{"compound": "Ru(0001)-(2×2) with 0.25 ML of O in hcp sites", "system": "C atom (in CH3; bonded to 3 H, and to Ru of the surface) of reacted HfCp2Me2 (split into C11H13Hf (on O) and CH3 (on Ru)), surface coverage 0.99 nm⁻²", "method": "r2SCAN ΔSCF on r2SCAN+rVV10 geometries", "remark": "not checked against measurements; other products may be lower", "core-level C 1s binding-energy shift (relative to C bonded to 3 H and Hf in gaseous HfCp2Me2, after adding the adsorbate-free surface's work function) [eV]": -0.63, "initial-state part of the C 1s shift (relative to C bonded to 3 H and Hf in gaseous HfCp2Me2, after adding the adsorbate-free surface's work function) [eV]": 1.87, "final-state (screening) part of the C 1s shift (relative to C bonded to 3 H and Hf in gaseous HfCp2Me2, after adding the adsorbate-free surface's work function) [eV]": -2.50}
{"compound": "surface-hydroxylated m-HfO2(-111) (2.3 OH_t and 2.3 OH_br per nm²)", "system": "C atom (bonded to 3 H and C) of intact adsorbed EtOH, surface coverage 0.76 nm⁻²", "method": "PBEsol ΔSCF on r2SCAN+rVV10 geometries", "remark": "not checked against measurements", "core-level C 1s binding-energy shift (relative to C bonded to 3 H and C in gaseous EtOH) [eV]": -0.44}
{"compound": "α-cristobalite SiO2(101) surface with 4.9 single silanol groups per nm²", "system": "C atom (in C8H21HfN2O2; bonded to 2 H, N and C; one of 2 alike) of the adsorbed product of the step O-Hf(NEtMe)3* + glycol → O-Hf(NEtMe)2(OCH2CH2OH)* + HNEtMe (earlier: Hf(NEtMe)4 binds at O-H and loses NEtMe as HNEtMe), surface coverage 0.61 nm⁻²", "method": "r2SCAN ΔSCF on r2SCAN+rVV10 geometries", "remark": "not checked against measurements; the product may have lower forms", "carbon 1s core-electron binding energy shift (ΔCEBE) from C bonded to 2 H, N and C in gaseous tetrakis(ethylmethylamino)hafnium [eV]": 0.00, "initial-state part of the C 1s shift (relative to C bonded to 2 H, N and C in gaseous Hf(NEtMe)4) [eV]": 0.60, "final-state (screening) part of the C 1s shift (relative to C bonded to 2 H, N and C in gaseous Hf(NEtMe)4) [eV]": -0.60}
{"compound": "Mo(110) with one threefold-site O atom per two top-layer Mo atoms (2×1 periodicity)", "system": "C atom (bonded to H, 2 C and Hf; one of 10 alike) of intact adsorbed HfCp2Me2, surface coverage 0.89 nm⁻²", "method": "RPBE ΔSCF on r2SCAN+rVV10 geometries", "remark": "not checked against measurements; at best metastable, as a reacted form is lower; the hole is probably overscreened in this small cell; a charge-transfer final state, so the main line may lie higher", "core-level C 1s binding-energy shift (relative to C bonded to H, 2 C and Hf in gaseous HfCp2Me2, after adding the adsorbate-free surface's work function) [eV]": 0.18}
{"compound": "bare Rh(111)", "system": "C atom (in C10H10Co2O4; bonded to O and Co, and to 3 Rh of the surface) of reacted dicobalt hexacarbonyl tert-butylacetylene (split into C10H10Co2O4 (on Rh) and 2 × CO (on Rh)), coverage 1.01 per nm²", "method": "RPBE ΔSCF on r2SCAN+rVV10 geometries", "remark": "not checked against measurements; other products may be lower", "core-level C 1s binding-energy shift (relative to C bonded to O and Co in gaseous CCTBA, after adding the adsorbate-free surface's work function) [eV]": -2.62}
{"compound": "hydroxylated α-Al2O3(0001) (15.3 bridging OH/nm²)", "system": "C atom (in C4H12NSi; bonded to 3 H and N; one of 2 alike) of the adsorbed product of the step O-H* + SiMe2(NMe2)2 → O-SiMe2(NMe2)* + HNMe2, surface coverage 0.73 nm⁻²", "method": "HSE06 ΔSCF on r2SCAN+rVV10 geometries", "remark": "not checked against measurements; the product may have lower forms", "C 1s photoemission peak shift on the binding-energy scale, taking C coordinated to 3 H and one N in vapor-phase SiMe2(NMe2)2 as zero [eV]": -0.85}